crystal & symmetry & system & theory & remark & result \\
\hline
monoclinic Sn₂Si₅ & C2/m & - & r2SCAN & - & volume 23.9 Å3/atom \\
Ta2AlC MAX phase & P63/mmc & Li substituting for Ta, 1 in 16 & HSEsol & - & density of states N(E) averaged over approximately EF ± 0.4 eV 0.237 states/eV per atom \\
CaYPt4Sn2 & P-6m2 & (11-20) surface, 4.5 Å film & PET-MAD-S 1.6 (machine-learned potential) & - & surface formation energy 1.11 J/m^2 \\
Sc3RuPt2 & - & (10-10) film, about 12 Å thick ({211} on the underlying cubic axes), with Cu for the outermost Pt & r2SCAN-L & doubtful & density of states N(E) averaged over approximately EF ± 0.2 eV 0.538 states/eV per atom \\
ZnAs2 & P21/c & Sb substituting for Zn (site 2 of 2), 1 in 8 & r2SCAN & - & lattice parameter along the a axis 9.519 angstrom; b lattice parameter 7.752 angstrom; lattice constant c 8.117 angstrom; mean dopant–neighbour distance over the 4 closest atoms 2.783 angstrom; change in average atomic volume 3.387 % \\
tetragonal Nb₅Cu(110) slab & P4/mmm & 9.3 Å thick film & r2SCAN & - & mean nearest-neighbor separation 2.724 angstrom; slab thickness d between the centres of the outermost atoms 7.085 angstrom; smallest interatomic separation 2.702 angstrom \\
monoclinic Y₂ScNiZn₂ & P2/m & - & MACE-MPA-0 (machine-learned potential) & - & shear modulus (VRH average) 36.03 GPa; E_Hill 91.97 GPa; enthalpy of mixing ΔH_mix from the Cmmm end members Sc₃NiZn₂ and Y₃NiZn₂ 25.68 meV per atom; Poisson's ratio (Hill) 0.276; aggregate compressional wave velocity VP 4.564 km s⁻¹; shear sound speed (polycrystalline) 2.537 km s⁻¹ \\
Ca6La3Al2GaN3 & C2/m & - & r2SCAN & - & density of states N(E) averaged over approximately EF ± 0.4 eV 0.751 states/eV per atom; shear modulus (VRH average) 36.33 GPa; E_Hill 89.98 GPa; highest zone-center phonon frequency of the computed cell 364.3 cm^-1; enthalpy of mixing ΔH_mix from the P4/mmm end members Ca₂LaAlN and Ca₂LaGaN 0.640 meV per atom; Poisson's ratio (Hill) 0.239 \\
triclinic MgGa₂Se₂Te₂ & P1 & - & TASK & doubtful & CBM effective mass 0.46 m_0 \\
ScPtZn & P31m & neutral Zn vacancy, 27-atom cell & PBEsol & - & density of states N(E) averaged over approximately EF ± 0.4 eV 0.660 states/eV per atom \\
cubic Na & Im-3m & neutral point defect Cᵢ, 32-atom cell, chemical potentials of the pure elements & PBEsol & - & E_form 3.85 eV \\
monoclinic Ti₇Nb₃(110) slab & C2/m & 13.0 Å thick film & PBEsol & - & WF 3.87 eV \\
cubic Pd₂AuZn(110) slab & Fm-3m & 4.4 Å thick film & PBEsol & - & surface formation energy 1.37 J/m^2 \\
In4GaAs4Sb & Cm & (010) surface, 6.5 Å film & HISS & - & EA 4.35 eV \\
MgHgS2 & Cm & (010) surface, 8.2 Å film & HSE06 & - & calculated lowest direct band-gap energy E_dir 2.755 eV \\
tetragonal K₃PtH₅ & P4/mbm & point defect Au_Pt, substitution level 1/4 & AM05 & doubtful: it includes the strain energy of another functional's geometry & substitution energy 2.31 eV \\